Calculated properties

formula; symmetry; case; functional; remark; result
Ag3Rb2KSb2; R-3m; -; rev-vdW-DF2; -; conduction-band effective mass 0.31 m_e
Al3AgAs2Te2; P-4m2; -1.6% isotropic strain within the (100) plane; HSE06; -; calculated Eg (direct) 1.455 eV
TiHfW2N4; Pmm2; -; PBEsol; without LO-TO splitting; highest optical phonon frequency at Γ 618 cm^-1
BiYO4; I4_1/amd; -; LDA; doubtful: it includes the strain energy of another functional's geometry; formation enthalpy -2.15 eV atom⁻¹